We ran r2SCAN+rVV10 on the (001) surface of BaSc2O2 (space group I4/mmm) and found that its electron work function is 2.2 eV.